Simulation summary

Q: What does DFT-r2SCAN give for Li at the Fe position (Li(Fe)) in B2 CoFe [Pm-3m] (substitution level 1/16)?
A: The substitution energy E_sub is 0.70 eV.

Task: estimate the PET-OMAD-S (machine-learned potential) result for In at the Zn position (In(Zn)) (site 2 of 2) in Hf2Zn3Ga [Fmmm] (substitution level 1/18).
Answer: substitution energy E_sub 0.47 eV

Task: estimate the DFT-HSE06 result for Ag at the Ir position (Ag(Ir)) in Ti3Ir2Si3 [Cmcm] (substitution level 1/12) (remark: doubtful: it includes the strain energy of another functional's geometry).
Answer: substitution energy E_sub 2.75 eV

Q: What does HSE06+D3(BJ) give for Ge substituting for S (site 3 of 3) in Ta2PdS6 [C2/m] (1 in 18)?
A: The substitution energy E_sub is 2.84 eV.

Q: What does vdW-DF-cx give for Ga at the Ni position (Ga(Ni)) (site 3 of 3) in Pt2PdNi3 [C2] (substitution level 1/18) (remark: doubtful: it includes the strain energy of another functional's geometry)?
A: The substitution energy E_sub is -1.13 eV.

Q: What does vdW-DF-C09 give for Mn at the Mo position (Mn(Mo)) in MoPt3 [P4/mmm] (substitution level 1/9) (remark: doubtful: it includes the strain energy of another functional's geometry)?
A: The substitution energy E_sub is 0.47 eV.

Task: estimate the rev-vdW-DF2 result for Ta at the Y position (Ta(Y)) in MgYAg6 [C2/m] (substitution level 1/4) (remark: doubtful: it includes the strain energy of another functional's geometry).
Answer: substitution energy E_sub 2.71 eV

Task: estimate the DFT-HSE06 result for Nb at the Sc position (Nb(Sc)) in NaCl-type scandium monosulfide (substitution level 1/16) (remark: doubtful: it includes the strain energy of another functional's geometry).
Answer: substitution energy E_sub 2.66 eV

Task: estimate the BEEF-vdW result for Zn substituting for Al (site 4 of 5) in Ti4CuAl5 [P3m1] (1 in 20).
Answer: substitution energy E_sub 0.44 eV

Q: What does SevenNet-0 (machine-learned potential) give for Hf at the Ti position (Hf(Ti)) (site 1 of 5) in titanium aluminide (TiAl) [P3m1] (substitution level 1/20)?
A: The substitution energy E_sub is 0.27 eV.

Task: estimate the r2SCAN+D3(BJ)-ATM result for P at the Se position (P(Se)) (next to 1 Cu) in CsLa2CuSe4 [Cmcm] (substitution level 1/16) (remark: doubtful: it includes the strain energy of another functional's geometry).
Answer: substitution energy E_sub 2.50 eV

Task: estimate the DFT-r2SCAN result for Ge at the As position (Ge(As)) (site 2 of 2) in Nb4AsP3 [Pm] (substitution level 1/4).
Answer: substitution energy E_sub 1.18 eV

Q: What does rMS-RPBEl give for Pt substituting for Pd in Cs2PbPdCl6 [Fm-3m] (1 in 4) (remark: doubtful: it includes the strain energy of another functional's geometry)?
A: The substitution energy E_sub is 0.94 eV.

Task: estimate the DFT-PBEsol result for Hg at the Zn position (Hg(Zn)) (next to 1 Pd and 9 Zn) in LaPdZn11 [P-1] (substitution level 1/22).
Answer: substitution energy E_sub 0.25 eV

Task: estimate the DFT-r2SCAN result for Sn at the Ge position (Sn(Ge)) in Hf2GeSb [P63/mmc] (substitution level 1/8).
Answer: substitution energy E_sub 1.33 eV

Task: estimate the DFT-HSE06 result for F substituting for O in RbYbO2 [R-3m] (1 in 14) (remark: doubtful: it includes the strain energy of another functional's geometry).
Answer: substitution energy E_sub 1.51 eV

Q: What does HSE06+D3(BJ) give for Cl at the Te position (Cl(Te)) in 1T-silicon ditelluride (substitution level 1/18) (remark: doubtful: it includes the strain energy of another functional's geometry)?
A: The substitution energy E_sub is -1.19 eV.

Task: estimate the DFT-PBEsol result for Sb at the Sn position (Sb(Sn)) (next to 2 Ge and 2 Sn) in Si2GeSn [Pmm2] (substitution level 1/8).
Answer: substitution energy E_sub 0.40 eV

Task: estimate the DFT-HSE06 result for Sb at the W position (Sb(W)) in WMoSe2Te2 [P-3m1] (substitution level 1/6) (remark: doubtful: it includes the strain energy of another functional's geometry).
Answer: substitution energy E_sub 3.65 eV

Q: What does PET-MAD-S 1.6 (machine-learned potential) give for Sn at the Hf position (Sn(Hf)) (next to 1 C and 4 N) in Hf8C3N4 [C2/m] (substitution level 1/16)?
A: The substitution energy E_sub is 4.63 eV.

Task: estimate the rMS-RPBEl result for an Au substitutional (Au(In)) in indium (In) [I4/mmm] (substitution level 1/32) (remark: doubtful: it includes the strain energy of another functional's geometry).
Answer: substitution energy E_sub -0.03 eV

Task: estimate the DFT-r2SCAN result for Si at the C position (Si(C)) (5-fold site) in CsNaC2 [Pbcm] (substitution level 1/16).
Answer: substitution energy E_sub 1.52 eV

Q: What does AM05 give for Sn at the In position (Sn(In)) (site 2 of 2) in Mg12PtIn3 [P4/mmm] (substitution level 1/6) (remark: doubtful: it includes the strain energy of another functional's geometry)?
A: The substitution energy E_sub is -0.24 eV.

Task: estimate the PET-OMat-S (machine-learned potential) result for Cd at the Cu position (Cd(Cu)) in chalcopyrite copper aluminum ditelluride (substitution level 1/8).
Answer: substitution energy E_sub 0.24 eV